Simulation summary

Compound, Space group, System, Theory, Remark, Result
"InGaZnO4 (amorphous, low density, 4.75 g/cm³)", -, "Zn atom (neighbours O at 1.89, 1.95, 2.00 and 2.01 Å; nearest metal Zn at 2.97 Å; 3.65 Å from the defect) at an O vacancy (charge +2; the missing O was bonded to 1 In, 1 Ga and 1 Zn; nearest metals Zn at 1.7 Å, In at 2.3 Å, Ga at 2.3 Å, Ga at 3.3 Å and Zn at 3.5 Å)", LAK ΔSCF on r2SCAN geometries, "not checked against measurements; a learned potential made the glass; without the cell's charged background, about 0.2 eV higher per unit of positive charge", "EB(Zn 2p) − ⟨EB(Zn 2p, defect-free film)⟩ -0.06 eV"
B4 ZnO, -, "complex formed by an O-site vacancy and an interstitial H atom, charge +1, atom: Zn with 3 O at 1.91 Å, 2.3 Å from the defect", PBEsol ΔSCF on r2SCAN geometries, "such values missed their lab check, which had only other elements; the H fills the vacancy", Zn 2p core-level shift (CLS) referenced to the ideal bulk crystal 1.09 eV
amorphous phase of In-Ga-Zn-O with 1:3:2 cation stoichiometry, -, "Zn atom (neighbours O at 1.96, 1.97, 1.98 and 2.04 Å; nearest metal Zn at 3.08 Å), defect-free, quenched sample 7", LAK ΔSCF on r2SCAN geometries, not checked against measurements; a learned potential made the glass, "EB(Zn 2p) − ⟨EB(Zn 2p, defect-free film)⟩ 0.00 eV"
amorphous phase of In-Ga-Zn-O with 5:1:6 cation stoichiometry, -, "Zn atom (neighbours O at 1.89, 1.95 and 2.05 Å; H at 1.67 Å; nearest metal In at 2.91 Å; 1.67 Å from the defect) at interstitial H (charge -1; as H on metal; nearest metals Zn at 1.7 Å, Zn at 1.8 Å, In at 2.6 Å, In at 2.9 Å and Ga at 3.0 Å)", HSE06 ΔSCF on r2SCAN geometries, "not checked against measurements; a learned potential made the glass; usually not the lowest form at this charge; without the cell's charged background, about 0.2 eV higher per unit of positive charge", "EB(Zn 2p) − ⟨EB(Zn 2p, defect-free film)⟩ 0.09 eV"
amorphous phase of In-Ga-Zn-O with 1:1:2 cation stoichiometry, -, "Zn atom (neighbours O at 1.93, 1.93, 1.98 and 2.11 Å; nearest metal Zn at 2.81 Å), defect-free, quenched sample 2", r2SCAN ΔSCF, not checked against measurements; a learned potential made the glass, "EB(Zn 2p) − ⟨EB(Zn 2p, defect-free film)⟩ 0.06 eV"
amorphous In-Zn oxide (In:Zn = 1:3), -, "Zn atom (with a share of the trapped electrons; neighbours O at 1.95, 1.98 and 2.10 Å; nearest metal Zn at 2.51 Å; 1.63 Å from the defect) at an O vacancy (charge 0; the missing O was bonded to 2 In and 2 Zn; nearest metals Zn at 1.6 Å, In at 2.0 Å, Zn at 2.2 Å, In at 2.6 Å and Zn at 2.7 Å)", LAK ΔSCF on r2SCAN geometries, not checked against measurements; a learned potential made the glass; it may ionize in a larger cell, "EB(Zn 2p) − ⟨EB(Zn 2p, defect-free film)⟩ -0.28 eV"
amorphous ternary oxide containing gallium and zinc in a mole ratio of 1 to 5, -, "Zn atom (neighbours O at 1.92, 1.97 and 2.00 Å; H at 1.67 Å; nearest metal Zn at 2.97 Å; 1.67 Å from the defect) at an O vacancy holding one H (charge +1; as H on metal; the missing O was bonded to 4 Zn; nearest metals Zn at 1.7 Å, Zn at 2.1 Å, Zn at 2.8 Å, Zn at 3.2 Å and Zn at 3.6 Å)", r2SCAN ΔSCF, "not checked against measurements; a learned potential made the glass; includes a lasting rearrangement of the glass; without the cell's charged background, about 0.2 eV higher per unit of positive charge", "EB(Zn 2p) − ⟨EB(Zn 2p, defect-free film)⟩ 0.05 eV"
amorphous phase of In-Ga-Zn-O with 5:1:3 cation stoichiometry, -, "Zn atom (neighbours O at 1.96, 2.09, 2.22 and 2.29 Å; H at 1.68 Å; nearest metal Zn at 2.70 Å; 1.68 Å from the defect) at interstitial H (charge -1; as H on metal; nearest metals Zn at 1.7 Å, Zn at 1.8 Å, Zn at 1.9 Å, In at 3.3 Å and In at 3.3 Å)", HSE06 ΔSCF on r2SCAN geometries, "not checked against measurements; a learned potential made the glass; usually not the lowest form at this charge; without the cell's charged background, about 0.2 eV higher per unit of positive charge", "EB(Zn 2p) − ⟨EB(Zn 2p, defect-free film)⟩ 0.11 eV"
amorphous phase of In-Ga-Zn-O with 1:1:4 cation stoichiometry, -, "Zn atom (neighbours O at 1.95, 1.96 and 1.98 Å; H at 1.70 Å; nearest metal Zn at 2.86 Å; 1.7 Å from the defect) at an O vacancy holding one H (charge +1; as H on metal; the missing O was bonded to 4 Zn; nearest metals Zn at 1.9 Å, Zn at 2.1 Å, Zn at 2.4 Å, Zn at 2.8 Å and Zn at 2.9 Å)", LAK ΔSCF on r2SCAN geometries, "not checked against measurements; a learned potential made the glass; without the cell's charged background, about 0.2 eV higher per unit of positive charge", "EB(Zn 2p) − ⟨EB(Zn 2p, defect-free film)⟩ 0.09 eV"
amorphous In-Zn oxide (In:Zn = 1:5), -, "Zn atom (neighbours O at 1.84, 1.87 and 1.92 Å; nearest metal Zn at 2.89 Å; 2.66 Å from the defect) at an O vacancy (charge +2; the missing O was bonded to 3 In and 2 Zn; nearest metals In at 2.5 Å, In at 2.5 Å, Zn at 2.5 Å, In at 2.6 Å and Zn at 2.7 Å)", LAK ΔSCF on r2SCAN geometries, "not checked against measurements; a learned potential made the glass; without the cell's charged background, about 0.2 eV higher per unit of positive charge", "EB(Zn 2p) − ⟨EB(Zn 2p, defect-free film)⟩ 0.56 eV"
amorphous In-Ga-Zn oxide (In:Ga:Zn = 1:2:1), -, "Zn atom (neighbours O at 1.91, 1.94 and 2.00 Å; H at 1.71 Å; nearest metal Ga at 2.86 Å; 1.71 Å from the defect) at an O vacancy holding two H (charge +2; as one H on metal and a hydroxyl; the missing O was bonded to 1 Ga and 3 Zn; nearest metals Zn at 1.8 Å, Zn at 1.9 Å, Zn at 2.1 Å, Ga at 2.4 Å and In at 3.4 Å)", HSE06 ΔSCF on r2SCAN geometries, "not checked against measurements; a learned potential made the glass; without the cell's charged background, about 0.2 eV higher per unit of positive charge", "EB(Zn 2p) − ⟨EB(Zn 2p, defect-free film)⟩ 0.41 eV"
amorphous phase of In-Ga-Zn-O with 2:2:1 cation stoichiometry, -, "Zn atom (neighbours O at 1.91, 1.95, 1.96 and 2.07 Å; nearest metal Zn at 2.96 Å), defect-free, quenched sample 8", HSE06 ΔSCF on r2SCAN geometries, not checked against measurements; a learned potential made the glass, "EB(Zn 2p) − ⟨EB(Zn 2p, defect-free film)⟩ 0.08 eV"
diamond cubic Si, Fd-3m, "C on Si's site next to Zn on Si's site, charge -2, atom: Zn with 1 C at 2.17 Å and 3 Si at 2.41 to 2.42 Å, part of the defect", r2SCAN ΔSCF, "such values missed their lab check, which had only other elements; one k-point can split like atoms by about 0.3 eV", Zn 2p XPS chemical shift vs. Zn on the Si site (q = -2) 0.15 eV; initial-state contribution to the Zn 2p core-level shift relative to substitutional Zn on the Si site in charge state -2 -0.24 eV; Zn 2p XPS shift due to final-state effects (referenced to zinc substituting for silicon in the -2 charge state) 0.39 eV
amorphous HfO2/amorphous InGaZn4O7 heterostructure, -, Zn atom (bonded to 4 O at 1.94 to 2.05 Å; 5.9 Å into the amorphous InGaZn4O7 from the interface) in a stack, HSE06 ΔSCF, atoms' shifts narrowly missed their lab check; one small model of the interface, EB − ⟨EB⟩ for Zn 2p (average taken inside the amorphous InGaZn4O7) -0.01 eV
amorphous phase of In-Ga-Zn-O with 4:1:1 cation stoichiometry, -, "Zn atom (neighbours O at 1.86, 1.86 and 2.01 Å; nearest metal In at 3.02 Å; 2.51 Å from the defect) at an O vacancy (charge +2; the missing O was bonded to 3 In and 1 Zn; nearest metals In at 2.4 Å, In at 2.4 Å, In at 2.5 Å, Zn at 2.5 Å and Zn at 3.2 Å)", LAK ΔSCF on r2SCAN geometries, "not checked against measurements; a learned potential made the glass; without the cell's charged background, about 0.2 eV higher per unit of positive charge", "EB(Zn 2p) − ⟨EB(Zn 2p, defect-free film)⟩ 0.36 eV"